Task: estimate the hybrid DFT (HSE06) result for a Hf atom (bonded to 5 O at 1.94 to 2.19 Å; 0.6 Å into the amorphous HfO2 from the interface) in a stack of all-amorphous HfO2-on-InGaZn4O7 stack (remark: one small model of the interface).
Answer: ground-state intrinsic atomic orbital charge q_IAO of Hf 1.47 e

Q: What does r2SCAN+rVV10 give for ZnCl2 on hydroxylated α-Al2O3(0001) with 15.3 bridging OH per nm² (undissociated, 0.73 molecules/nm²) (remark: not checked against measurements)?
A: The ΔE_ads (negative means binding) is -1.92 eV.

Task: estimate the PBE0-D3(BJ)//ωB97X-D3(BJ) result for gaseous HfMeF (name: fluoro(methyl)hafnium) (remark: the spin-orbit correction may lower a closed shell slightly too much).
Answer: ΔE_elec(triplet − singlet) 0.30 eV

Q: What does PBEsol ΔSCF on r2SCAN+rVV10 geometries give for a Cl atom (bonded to Mo, and to Ni of the surface) of intact adsorbed MoCl5 on clean NiSi(010) surface (indexed in Pnma with b as the shortest axis) (adsorption density 0.89 nm⁻²) (remark: not checked against measurements; the thin slab distorts; the surface is metastable, as it has a lower form; partly dissociated, with a bond stretched by over 18%; at best metastable, as a reacted form is lower)?
A: The Cl 2p3/2 XPS chemical shift referenced to Cl bonded to H in the free HCl molecule after addition of the adsorbate-free surface's work function is -4.21 eV.